Computed values

compound, space group, case, theory, remark, result
OH-terminated amorphous HfO2 (6.7 OH nm⁻²), -, "Sn atom (bonded to 4 Cl, and to 2 O of the surface) of intact adsorbed SnCl4, coverage 0.84 per nm²", PBEsol ΔSCF on r2SCAN+rVV10 geometries, "its lab check passed, but had no case like this; one small patch, and a learned potential made the glass; its calibration, in a metal, may not carry over", "Sn 3d5/2 BE (vs. E_vac of the adsorbate-free surface, one-point calibration to experiment) 491.67 eV"
H_i defect in amorphous In-Ga-Sn-Zn oxide (In:Ga:Sn:Zn = 2:1:1:2), -, "Fermi level at the conduction band minimum, against ½H2", DD-PBE0, a learned potential made the glass; not checked against measurements, "σ(E_f) at the most stable site across samples, q = +1 0.21 eV; standard deviation among samples of the energy of formation at the energetically most favourable site for charge -1, considering only hydridic H at charge -1 0.32 eV"
"dimer-reconstructed Si0.5Ge0.5(100) bearing OH on Si and H on Ge in all dimers, in an alternating left-right pattern along the row", -, "F atom (bonded to Si of the surface; one of 2 alike) of reacted F2 (split into 2 × F (on Si)), coverage 0.82 per nm²", PBEsol ΔSCF on r2SCAN+rVV10 geometries, one random arrangement of the alloy; other products may be lower, "F 1s BE (vs. E_vac of the adsorbate-free surface, one-point calibration to experiment) 690.59 eV"
VN, P-6m2, Cd at the N position (Cd_N), r2SCAN, not checked against measurements; a structure wasn't relaxed in its final electronic state, "defect formation energy of dissolved Cd, chemical potentials set by bulk Cd and N2 13.22 eV"
the reactant complex of the gas-phase ligand exchange BHBr2 + BH3 → BH2Br + BH2Br, -, singlet, PW6B95-D3(BJ)//ωB97X-D3(BJ), not checked against measurements, ΔH_298 with respect to the isolated reactants -111.6 kJ mol⁻¹
AlSb, F-43m, "interstitial Mg atom (Mg_i), charge +2, no free-carrier scattering, 1e20 defects/cm³", r2SCAN + T-matrix and Boltzmann transport, this method missed its lab check on dopants that give free carriers; the defect's scattering is probably a little low, "kL (T = 300 K, boundary scattering length 20 nm) 4.64 W m⁻¹ K⁻¹; kL (T = 300 K, boundary scattering length 100 nm) 10.8 W m⁻¹ K⁻¹; kL (T = 300 K, boundary scattering length 1000 nm) 23.1 W m⁻¹ K⁻¹"
"amorphous multicomponent oxide with In, Ga and Zn cations in a mole ratio of 2:1:3", -, "O atom (bonded to 2 In and 2 Zn at 1.90 to 2.21 Å), defect-free, quenched sample 6", r2SCAN, such values missed their lab check; a learned potential made the glass, ¹⁷O C_Q 3.32 MHz; quadrupolar asymmetry parameter ηQ 0.43
GaAs, F-43m, "Au substituting for Ga at the As core of the full 60° dislocation, Burgers vector 1/2⟨110⟩, line along ⟨110⟩, glide plane (111), core structure: glide set, with a 5/7 ring and a single period, one defect per 16.0 Å of line", r2SCAN, not checked against measurements, "Fermi level above the bulk VBM at which the defect at the core changes between charge states +2 and +1 0.23 eV; Fermi level above the bulk VBM at which the defect at the core changes between charge states +1 and 0 0.26 eV; Fermi level above the bulk VBM at which the defect at the core changes between charge states 0 and -2 0.68 eV; charge transition level ε(+1/0) in the bulk, relative to the VBM 0.02 eV; charge transition level ε(0/-1) in the bulk, relative to the VBM 0.27 eV; charge transition level ε(-1/-2) in the bulk, relative to the VBM 0.57 eV"
monoclinic ZrO2, -, "Al–C complex (Al_Zr–C_O), charge +1, at a 3-fold site of O, C1 symmetry", RPBE at r2SCAN's lattice, -, average distance between the defect C atom and 2 neighboring O atoms 1.467 Å; average distance between the defect Al atom and 2 neighboring O atoms 1.880 Å
niobium at the coincidence interface joining Cu(111) to bcc Ta(110), -, "one solute atom per 0.78 nm², matched at 14:10 surface cells, rotated by 10.2°, Ta strained by 3.1% and -2.7%", RPBE, "the same calculation in r2SCAN missed its lab check; an idealized interface, with no sites tried inside the Ta; the conductor would break within itself first", "Rice-Wang change in cleavage work per impurity atom (negative when embrittling), impurity left on the Ta side of the cleaved interface 0.91 eV"
"Si(111), with one OH on each top Si atom", -, "etch step (*Si)3Si(OH) + HBr(g) → (*Si)3SiBr + H2O(g) (HBr replacing OH), 1.15 nm² cell", transition-state theory on r2SCAN+rVV10, this method missed its lab check on barriers; a higher saddle may lie on the way; the saddle covers only a later part of the step, log10 of the elementary-step rate constant in s⁻¹ from the adsorbed state at T = 25 °C 1.6; log10 of the elementary-step rate constant in s⁻¹ from the adsorbed state at T = 250 °C 6.2; log10 of the elementary-step rate constant in s⁻¹ from the adsorbed state at T = 600 °C 8.7
cubic Y2O3, -, "F–vacancy complex (F_O–V_Y), charge -1, spin 1/2, on the Y site with 6 O at a mean 2.28 Å, about C1 symmetry, nucleus: Y with 6 O at 2.23 to 2.32 Å, 2.3 Å from the atom with the most spin", DD-PBE0 on HSE06 geometries, this charge is never the stable one, atomic spin population (Voronoi partitioning) -0.006 electrons